Calculated properties

Within HSE06, a complex of a fluorine interstitial defect and niobium substituting for hafnium in m-HfO₂ (charge -1, spin 1/2, about C1 symmetry, nucleus: F with 2 Hf at 2.14 to 2.25 Å, 4 O at 2.26 to 2.46 Å and 1 Nb at 2.50 Å, part of the defect, 2.5 Å from the atom with the most spin) (remark: in a test radical the isotropic part was over 25% off the all-electron value) is found to have a ¹⁹F isotropic hfc constant of 4.83 MHz and a ¹⁹F axial hyperfine parameter (A∥ − a_iso)/2 of 5.16 MHz. Within r2SCAN on HSE06 geometries, a complex of a nitrogen antisite on the oxygen site and fluorine substituting for oxygen in sinoite (Si₂N₂O) (charge +1, spin 1/2, about Cs symmetry, nucleus: F with 2 Si at 1.78 to 1.79 Å, part of the defect, 3.04 Å from the atom with the most spin) (remark: in a test radical the isotropic part was over 25% off the all-electron value) is found to have a ¹⁹F isotropic hfc constant of -7.34 MHz and a ¹⁹F axial hyperfine parameter (A∥ − a_iso)/2 of 1.21 MHz. Within r2SCAN on HSE06 geometries, B on Mg's site next to F on O's site in MgO (Fm-3m) (charge -1, spin 1/2, about Cs symmetry, nucleus: F with 4 Mg at 1.88 to 2.18 Å, part of the defect, 2.55 Å from the atom with the most spin) (remark: in a test radical the isotropic part was over 25% off the all-electron value) is found to have a ¹⁹F isotropic hfc constant of 50.4 MHz and a ¹⁹F axial hyperfine parameter (A∥ − a_iso)/2 of 17.3 MHz. Within HSE06, a complex of a fluorine interstitial defect and lithium substituting for zinc in monoclinic InGaZnO₄ (indium gallium zinc oxide) (#10) (Ga and Zn ordered in rows, charge -1, spin 1/2, about C1 symmetry, nucleus: F with 1 Li at 1.80 Å, 1 Ga at 1.87 Å and 1 Zn at 2.13 Å, part of the defect, 2.19 Å from the atom with the most spin) (remark: in a test radical the isotropic part was over 25% off the all-electron value) is found to have a ¹⁹F isotropic hfc constant of 120 MHz and a ¹⁹F axial hyperfine parameter (A∥ − a_iso)/2 of 131 MHz. Within PBEsol on HSE06 geometries, a complex of fluorine substituting for oxygen and chlorine substituting for oxygen in m-ZrO₂ (charge -1, spin 1/2, on the O site with 3 Zr at a mean 2.09 Å and the O site with 3 Zr at a mean 2.09 Å, about C1 symmetry, nucleus: F with 3 Zr at 2.16 to 2.35 Å, part of the defect, 4.63 Å from the atom with the most spin) (remark: this charge is never the stable one; in a test radical the isotropic part was over 25% off the all-electron value) is found to have a ¹⁹F isotropic hfc constant of 6.75 MHz and a ¹⁹F axial hyperfine parameter (A∥ − a_iso)/2 of 2.12 MHz. Within r2SCAN on HSE06 geometries, a complex of fluorine substituting for oxygen and carbon substituting for oxygen in HfZrO₄ (hafnium zirconium oxide) (#7) (polar orthorhombic phase, Hf and Zr in alternate (001) planes, charge 0, spin 1/2, on the O site with 1 Hf and 2 Zr at a mean 2.11 Å and the O site with 2 Hf and 2 Zr at a mean 2.19 Å, about C1 symmetry, nucleus: F with 2 Zr at 2.20 to 2.28 Å, 1 Hf at 2.26 Å and 1 O at 2.44 Å, part of the defect, 2.82 Å from the atom with the most spin) (remark: this charge is never the stable one; in a test radical the isotropic part was over 25% off the all-electron value) is found to have a ¹⁹F isotropic hfc constant of -5.39 MHz and a ¹⁹F axial hyperfine parameter (A∥ − a_iso)/2 of 2.70 MHz. Within r2SCAN on HSE06 geometries, a complex of scandium substituting for silicon and fluorine substituting for carbon in 4H-SiC (4H polytype, charge -1, spin 1/2, on the hexagonal site of Si and the quasi-cubic site of C, about Cs symmetry, nucleus: F with 1 Si at 1.61 Å and 1 Sc at 2.02 Å, part of the defect, 2.02 Å from the atom with the most spin) (remark: in a test radical the isotropic part was over 25% off the all-electron value) is found to have a ¹⁹F isotropic hfc constant of 97.0 MHz and a ¹⁹F axial hyperfine parameter (A∥ − a_iso)/2 of 52.3 MHz.